At the DFT-PBEsol level, NiCu4 (space group R-3m) (-1.2% uniaxial strain along [0001]) (remark: doubtful) shows a mean transverse strain of 0.303 %.
According to DFT-PBEsol, ordered Hf0.25Zr0.75O2 (space group P-4m2) (uniaxial [110] strain of -1%) has a mean transverse strain of 0.217 %.
According to DFT-PBE, GdCuSn (space group P63mc) (uniaxial [1-100] strain of +2%) has a mean transverse strain of -0.585 %.
According to DFT-PBEsol, Li2Si (space group R-3m) (uniaxial [0001] strain of -3%) has a mean transverse strain of 0.290 %.
At the DFT-PBEsol level, ordered Ge0.5Si0.5O2 (space group P321) (uniaxial [0001] strain of -1%) shows a mean transverse strain of 0.397 %.
At the DFT-PBE level, InGaNAs (space group R3m) (uniaxial [0001] strain of -2%) shows a mean transverse strain of 0.450 %.
According to DFT-PBEsol, CuPt-ordered Ga0.5Al0.5As (uniaxial [0001] strain of +1.2%) has a mean transverse strain of -0.241 %.
According to DFT-PBE, Ti3Mn3Sn2 (space group P-6m2) (uniaxial [0001] strain of +0.5%) (remark: doubtful) has a mean transverse strain of -0.122 %.
According to rev-vdW-DF2, W2Se3Te (space group P3m1) (-2% uniaxial strain along [11-20]) has a mean transverse strain of 0.357 %.
At the PBE+D3(BJ) level, t-selenium (uniaxial [11-20] strain of +1.6%) shows a mean transverse strain of -0.374 %.
According to DFT-PBE, Fe3TeO6 (space group R3) (uniaxial [0001] strain of -0.75%) has a mean transverse strain of 0.280 %.
According to DFT-PBEsol, PtCu4Al2 (space group R3m) (+1.6% uniaxial strain along [0001]) has a mean transverse strain of -0.426 %.
At the rev-vdW-DF2 level, ordered Sn0.75Si0.75Ge0.5C (space group P3m1) (uniaxial [1-100] strain of -3%) shows a mean transverse strain of 0.611 %.
According to DFT-PBEsol, PbSiS3 (space group R3c) (uniaxial [0001] strain of -1%) has a mean transverse strain of 0.215 %.
According to DFT-PBEsol, ZnSiO3 (space group R32) (+4.5% uniaxial strain along [11-20]) has a mean transverse strain of -1.374 %.
According to DFT-PBEsol, CrWN2 (space group P-3m1) (uniaxial [0001] strain of +1%) (remark: doubtful) has a mean transverse strain of -0.253 %.